DFT results

formula & system & theory & remark & result \\
\hline
ZnO & tin hopping between interstitial positions, path: the lowest for long-range travel within one plane, charge +2 & r²SCAN & not checked against measurements & E_m 0.95 eV \\
Al(CH3CH(CH2)CH3)2(MeC(NMe)2)* dissociation to Al(CH3CH(CH2)CH3)(MeC(NMe)2)* + CH3CH(CH2)CH3* on Al/Co-terminated CoAl(110) & Me-amd: N,N'-dimethylacetamidinate & RPBE//rev-vdW-DF2 & this method puts whole depositions too far uphill; the program warned about an electronic state & Δ_rE for separately adsorbed species -1.04 eV \\
carbon-doped oxide (SiCOH) with one CH3 per Si (amorphous Si22C22O33H66 model) & one Ar atom, at one cell's lowest site, centred 2.24 Å from the nearest atom of the undisturbed glass, closest contact Ar to H 2.85 Å, at rest & r2SCAN+rVV10 & the glass is a bond-switching model & argon partial charge from Bader analysis -0.01 e; greatest distance moved by any atom of the glass 1.74 Å; glass strain energy 0.03 eV \\
HfCp(NMe2)3 adsorbed on 4H-SiC(0001), with one OH on each top Si atom & coverage 1.02 per nm², intact & RPBE-D3//r2SCAN+rVV10 & not checked against measurements; an idealized termination & adsorption energy, defined as E(adsorbate/surface) − E(surface) − E(free adsorbate) -0.73 eV \\